Computed values

Task: estimate the PBE+D3(BJ) result for an atomically thin sheet of trigonal titanium disulfide (space group P-3m1) (2 layers).
Answer: average distance from each atom to its closest neighbor 2.411 angstrom, thickness d from the bottommost to the topmost atom 8.460 angstrom and mean interlayer distance 5.589 angstrom

Task: estimate the DFT (r2SCAN) result for the (101) rutile germanium dioxide surface (space group P4_2/mnm) (4.8 Å film).
Answer: average distance from each atom to its closest neighbor 1.738 angstrom, film thickness measured between the outermost atomic centers 4.143 angstrom and min. internuclear distance 1.734 angstrom

Task: estimate the DFT-PBEsol result for the (110) surface of chalcopyrite CuGaSe2 (space group I-42d) (7.9 Å film).
Answer: average distance from each atom to its closest neighbor 2.354 angstrom, film thickness measured between the outermost atomic centers 6.646 angstrom and min. internuclear distance 2.305 angstrom

Task: estimate the DFT-PBEsol result for the (101) tetragonal LaFeSi surface (space group P4/nmm) (10.5 Å film) (remark: doubtful).
Answer: average distance from each atom to its closest neighbor 2.451 angstrom, film thickness measured between the outermost atomic centers 9.654 angstrom and min. internuclear distance 2.253 angstrom

Task: estimate the rev-vdW-DF2 result for an atomically thin sheet of orthorhombic ordered Sn0.5Ge0.5Se (space group Pmc2_1) (2 layers).
Answer: average distance from each atom to its closest neighbor 2.634 angstrom, thickness d from the bottommost to the topmost atom 8.454 angstrom and mean interlayer distance 5.612 angstrom

Q: What does r2SCAN+D3(BJ) give for an atomically thin sheet of monoclinic molybdenum sulfide selenide (space group C2/m) (1 layer)?
A: The average distance from each atom to its closest neighbor is 2.440 angstrom, the thickness d from the bottommost to the topmost atom is 3.420 angstrom, the length of lattice vector a is 3.237 angstrom and the b-axis lattice constant is 5.594 angstrom.

Task: estimate the DFT-PBEsol result for the (100) surface of In2Ga3As5 (space group C2) (18.5 Å film).
Answer: average distance from each atom to its closest neighbor 2.513 angstrom, film thickness measured between the outermost atomic centers 17.10 angstrom and min. internuclear distance 2.433 angstrom

Task: estimate the DFT-PBEsol result for the (100) surface of InGaAlAs3 (space group Imm2) (10.3 Å film).
Answer: average distance from each atom to its closest neighbor 2.480 angstrom, film thickness measured between the outermost atomic centers 8.891 angstrom and min. internuclear distance 2.415 angstrom

Task: estimate the PBE+D3(BJ) result for an atomically thin sheet of rhombohedral gallium(II) sulfide (space group R3m) (1 layer).
Answer: average distance from each atom to its closest neighbor 2.343 angstrom, thickness d from the bottommost to the topmost atom 4.641 angstrom and length of lattice vector a 3.587 angstrom

Task: estimate the DFT-PBE result for the (010) monoclinic ZrTiN2O surface (space group Cc) (5.4 Å film).
Answer: average distance from each atom to its closest neighbor 1.950 angstrom, film thickness measured between the outermost atomic centers 4.427 angstrom and min. internuclear distance 1.845 angstrom

Task: estimate the DFT-PBE result for the (10-10) L1₁-ordered PtCu surface (4.7 Å film).
Answer: average distance from each atom to its closest neighbor 2.562 angstrom, film thickness measured between the outermost atomic centers 3.756 angstrom and min. internuclear distance 2.509 angstrom

Q: What does DFT-PBEsol give for the (010) α-cesium fluorosulfite surface (6.3 Å film)?
A: The average distance from each atom to its closest neighbor is 1.863 angstrom, the film thickness measured between the outermost atomic centers is 5.221 angstrom and the min. internuclear distance is 1.468 angstrom.